When a Si vacancy with 2 added H atoms near the HfO2/Si(001) interface (3.1 Å beneath the top (001) surface of Si in contact with HfO2, interface 1) is calculated with r²SCAN (remark: one site in one model; includes a wider rearrangement of the stack; not checked against measurements), the binding energy (positive if bound) relative to 2 separate atoms of interstitial H 7.9 Å into the Si (Fermi level at the CBM of Si) is 4.27 eV.